First-principles data

formula & space group & system & functional & remark & result \\
\hline
barium copper sulfur fluoride (BaCuSF) & P4/nmm, tetragonal & n-type carriers & r2SCAN + spin-orbit coupling & - & Seebeck coefficient α for a doping density of 1e+18/cm³ at 300 K -427 μV K⁻¹; Seebeck coefficient α for a doping density of 1e+19/cm³ at 300 K -234 μV K⁻¹; Seebeck coefficient α for a doping density of 1e+20/cm³ at 300 K -79 μV K⁻¹ \\
GaAl$_{3}$N$_{4}$ & Cm, monoclinic & hole transport & HSE06 + spin-orbit coupling & - & Seebeck coefficient α for a doping density of 1e+18/cm³ at 300 K 556 μV K⁻¹; Seebeck coefficient α for a doping density of 1e+19/cm³ at 300 K 360 μV K⁻¹; Seebeck coefficient α for a doping density of 1e+20/cm³ at 300 K 184 μV K⁻¹; Seebeck coefficient α for a doping density of 1e+21/cm³ at 300 K 93 μV K⁻¹ \\
aluminum hydride (AlH$_{3}$) & R$\bar{3}$c, rhombohedral & hole transport & r2SCAN + spin-orbit coupling & - & Seebeck coefficient α for a doping density of 1e+18/cm³ at 300 K 817 μV K⁻¹; Seebeck coefficient α for a doping density of 1e+19/cm³ at 300 K 619 μV K⁻¹; Seebeck coefficient α for a doping density of 1e+20/cm³ at 300 K 421 μV K⁻¹; Seebeck coefficient α for a doping density of 1e+21/cm³ at 300 K 222 μV K⁻¹ \\
Ba$_{2}$SrO$_{3}$ & P$\bar{3}$m1, trigonal & hole transport & r2SCAN + spin-orbit coupling & - & Seebeck coefficient α for a doping density of 1e+18/cm³ at 300 K 723 μV K⁻¹; Seebeck coefficient α for a doping density of 1e+19/cm³ at 300 K 525 μV K⁻¹; Seebeck coefficient α for a doping density of 1e+20/cm³ at 300 K 330 μV K⁻¹; Seebeck coefficient α for a doping density of 1e+21/cm³ at 300 K 156 μV K⁻¹ \\
Mg3In2F8 & C2/m & holes & r2SCAN + spin-orbit coupling & - & Seebeck coefficient α for a doping density of 1e+18/cm³ at 300 K 588 μV K⁻¹; Seebeck coefficient α for a doping density of 1e+19/cm³ at 300 K 390 μV K⁻¹; Seebeck coefficient α for a doping density of 1e+20/cm³ at 300 K 199 μV K⁻¹; Seebeck coefficient α for a doping density of 1e+21/cm³ at 300 K 52 μV K⁻¹ \\
Ca$_{6}$Sn$_{2}$NF & Fm$\bar{3}$m, cubic & hole transport & r2SCAN + spin-orbit coupling & The undoped crystal's own electrons and holes change the coefficient by 10 μV/K or more up to 10¹⁸ per cm³ at 600 K and up to 10¹⁹ at 900 K, and the second set's often at heavier doping and lower temperature too. Those values hang on the gap, and on giving electrons and holes the same relaxation time. r2SCAN usually makes a gap too narrow. HSE06 gives these bands a gap of 0.51 eV & Seebeck coefficient α for a doping density of 1e+18/cm³ at 300 K 314 μV K⁻¹; Seebeck coefficient α for a doping density of 1e+19/cm³ at 300 K 144 μV K⁻¹; Seebeck coefficient α for a doping density of 1e+20/cm³ at 300 K 57 μV K⁻¹ \\
Sr$_{3}$SeS$_{2}$ & Immm, orthorhombic & hole transport & HSE06 + spin-orbit coupling & - & Seebeck coefficient α for a doping density of 1e+18/cm³ at 300 K 488 μV K⁻¹; Seebeck coefficient α for a doping density of 1e+19/cm³ at 300 K 297 μV K⁻¹; Seebeck coefficient α for a doping density of 1e+20/cm³ at 300 K 140 μV K⁻¹; Seebeck coefficient α for a doping density of 1e+21/cm³ at 300 K 50 μV K⁻¹ \\
Pb$_{2}$(SeO$_{4}$)F$_{2}$ & C2/c, monoclinic & hole transport & r2SCAN + spin-orbit coupling & - & Seebeck coefficient α for a doping density of 1e+18/cm³ at 300 K 598 μV K⁻¹; Seebeck coefficient α for a doping density of 1e+19/cm³ at 300 K 400 μV K⁻¹; Seebeck coefficient α for a doping density of 1e+20/cm³ at 300 K 202 μV K⁻¹; Seebeck coefficient α for a doping density of 1e+21/cm³ at 300 K 41 μV K⁻¹ \\
CaNbO4 & P-1 & holes & HSE06 + spin-orbit coupling & The holes are so heavy that they may hop rather than move in bands, which the calculation assumes & Seebeck coefficient α for a doping density of 1e+18/cm³ at 300 K 768 μV K⁻¹; Seebeck coefficient α for a doping density of 1e+19/cm³ at 300 K 570 μV K⁻¹; Seebeck coefficient α for a doping density of 1e+20/cm³ at 300 K 371 μV K⁻¹; Seebeck coefficient α for a doping density of 1e+21/cm³ at 300 K 171 μV K⁻¹ \\
Tl$_{6}$TeO$_{12}$ & R$\bar{3}$, rhombohedral & n-type carriers & r2SCAN + spin-orbit coupling & The undoped crystal's own electrons and holes change the coefficient by 10 μV/K or more up to 10¹⁸ per cm³ at 300 K, up to 10¹⁹ at 600 K and up to 10¹⁹ at 900 K, and the second set's often at heavier doping and lower temperature too. Those values hang on the gap, and on giving electrons and holes the same relaxation time. r2SCAN usually makes a gap too narrow. HSE06 gives these bands a gap of 0.81 eV & Seebeck coefficient α for a doping density of 1e+18/cm³ at 300 K -125 μV K⁻¹; Seebeck coefficient α for a doping density of 1e+19/cm³ at 300 K -92 μV K⁻¹; Seebeck coefficient α for a doping density of 1e+20/cm³ at 300 K -24 μV K⁻¹ \\
Na3VOS3 & Cmc21 & electrons & r2SCAN + spin-orbit coupling & The electrons are so heavy that they may hop rather than move in bands, which the calculation assumes & Seebeck coefficient α for a doping density of 1e+18/cm³ at 300 K -731 μV K⁻¹; Seebeck coefficient α for a doping density of 1e+19/cm³ at 300 K -533 μV K⁻¹; Seebeck coefficient α for a doping density of 1e+20/cm³ at 300 K -336 μV K⁻¹; Seebeck coefficient α for a doping density of 1e+21/cm³ at 300 K -147 μV K⁻¹ \\
NdRuAsO & P4/nmm & electrons & r2SCAN + spin-orbit coupling & The undoped crystal's own electrons and holes change the coefficient by 10 μV/K or more up to 10²¹ per cm³ at 300 K, up to 10²¹ at 600 K and up to 10²¹ at 900 K, and the second set's often at heavier doping and lower temperature too. Those values, of which some even have their sign reversed, hang on the overlap, and on giving electrons and holes the same relaxation time. r2SCAN can close a real gap. In the DFT code and without spin-orbit coupling, HSE06 gives these bands no gap & Seebeck coefficient α for a doping density of 1e+18/cm³ at 300 K 3 μV K⁻¹; Seebeck coefficient α for a doping density of 1e+19/cm³ at 300 K 3 μV K⁻¹; Seebeck coefficient α for a doping density of 1e+20/cm³ at 300 K 3 μV K⁻¹; Seebeck coefficient α for a doping density of 1e+21/cm³ at 300 K 2 μV K⁻¹ \\
BaAsF & Cmcm & electrons & HSE06 + spin-orbit coupling & - & Seebeck coefficient α for a doping density of 1e+18/cm³ at 300 K -1 μV K⁻¹; Seebeck coefficient α for a doping density of 1e+19/cm³ at 300 K -2 μV K⁻¹; Seebeck coefficient α for a doping density of 1e+20/cm³ at 300 K -6 μV K⁻¹; Seebeck coefficient α for a doping density of 1e+21/cm³ at 300 K -1 μV K⁻¹ \\
Na2ZnGe2S6 & Cc & holes & HSE06 + spin-orbit coupling & - & Seebeck coefficient α for a doping density of 1e+18/cm³ at 300 K 544 μV K⁻¹; Seebeck coefficient α for a doping density of 1e+19/cm³ at 300 K 348 μV K⁻¹; Seebeck coefficient α for a doping density of 1e+20/cm³ at 300 K 170 μV K⁻¹; Seebeck coefficient α for a doping density of 1e+21/cm³ at 300 K 65 μV K⁻¹ \\
InAlF$_{4}$ & C2/c, monoclinic & hole transport & HSE06 + spin-orbit coupling & - & Seebeck coefficient α for a doping density of 1e+18/cm³ at 300 K 582 μV K⁻¹; Seebeck coefficient α for a doping density of 1e+19/cm³ at 300 K 384 μV K⁻¹; Seebeck coefficient α for a doping density of 1e+20/cm³ at 300 K 188 μV K⁻¹; Seebeck coefficient α for a doping density of 1e+21/cm³ at 300 K 35 μV K⁻¹ \\
SrRh$_{2}$Ga$_{2}$ & Fddd, orthorhombic & n-type carriers & r2SCAN + spin-orbit coupling & The undoped crystal's own electrons and holes change the coefficient by 10 μV/K or more up to 10¹⁹ per cm³ at 300 K, up to 10²⁰ at 600 K and up to 10²¹ at 900 K, and the second set's often at heavier doping and lower temperature too. Those values hang on the gap, and on giving electrons and holes the same relaxation time. HSE06 gives these bands a gap of 0.05 eV & Seebeck coefficient α for a doping density of 1e+18/cm³ at 300 K -92 μV K⁻¹; Seebeck coefficient α for a doping density of 1e+19/cm³ at 300 K -192 μV K⁻¹; Seebeck coefficient α for a doping density of 1e+20/cm³ at 300 K -186 μV K⁻¹; Seebeck coefficient α for a doping density of 1e+21/cm³ at 300 K -89 μV K⁻¹ \\